- HgMgSeTe (R3m): HSE calculated smallest direct gap 1.034 eV
- PbCd2SSe2 (P-3m1), (0001) in-plane biaxial strain of +3.6%, no out-of-plane cell relaxation: PBE0@PBE calculated smallest direct gap 1.822 eV
- CsLaSeTe (Pmm2): DFT-LDA calculated smallest direct gap 1.617 eV
- La3ScO6 (R3): r²SCAN calculated smallest direct gap 4.798 eV
- ordered Hf0.5Zr0.5O2 (P-4m2): GW (G₀W₀@PBE) calculated smallest direct gap 5.945 eV
- ordered In0.5Al0.5N (P-6m2): LAK calculated smallest direct gap 2.000 eV; vs measured: In0.5Al0.5N (alloy, wurtzite, P63mc): optical gap = 2.56 eV (film, sputtered on sapphire, degenerate n-type 10^20-10^21 cm-3, Burstein-Moss shifted)
- ordered Na0.5Li0.5Cl (P4/mmm), (001) in-plane biaxial strain of -4.5%, no out-of-plane cell relaxation: GGA-PBEsol calculated smallest direct gap 5.627 eV
- Zn2SnGeO6 (R3): HSE calculated smallest direct gap 2.884 eV